Simulation summary

| Formula | Symmetry | Functional | Result |
|---|---|---|---|
| RhSO<sub>4</sub>F | P-1, triclinic | r2SCAN | mean Bader charge (Rh) 1.62 e; mean Bader charge (S) 4.07 e; mean Bader charge (O) -1.28 e; mean Bader charge (F) -0.57 e |
| BiTlNa<sub>2</sub>Se<sub>4</sub> | P2/m, monoclinic | r2SCAN+rVV10 | mean Bader charge (Na) 0.85 e; mean Bader charge (Tl) 0.87 e; mean Bader charge (Bi) 1.20 e; mean Bader charge (Se) -0.94 e |
| Ca2PdCu3P4 | P-4m2 | r2SCAN | mean Bader charge (Ca) 1.43 e; mean Bader charge (Pd) -0.32 e; mean Bader charge (Cu) 0.13 e; mean Bader charge (P) -0.74 e |
| SrAg5In | I-4m2 | r2SCAN | mean Bader charge (Sr) 1.40 e; mean Bader charge (Ag) -0.34 e; mean Bader charge (In) 0.31 e |
| Au<sub>2</sub>AgMgSr | I-4m2, tetragonal | r2SCAN | mean Bader charge (Sr) 1.44 e; mean Bader charge (Mg) 1.53 e; mean Bader charge (Ag) -0.44 e; mean Bader charge (Au) -1.26 e |
| V<sub>3</sub>Hf<sub>2</sub>Ge | P6<sub>3</sub>/mmc, hexagonal | r2SCAN | mean Bader charge (Hf) 1.09 e; mean Bader charge (V) -0.20 e; mean Bader charge (Ge) -1.58 e |
| ZnPt<sub>6</sub>Fe<sub>5</sub> | C2/m, monoclinic | r2SCAN | mean Bader charge (Fe) 0.80 e; mean Bader charge (Pt) -0.77 e; mean Bader charge (Zn) 0.61 e |
| Tl<sub>2</sub>GeF<sub>7</sub> | P1, triclinic | r2SCAN | mean Bader charge (Tl) 1.18 e; mean Bader charge (Ge) 2.78 e; mean Bader charge (F) -0.73 e |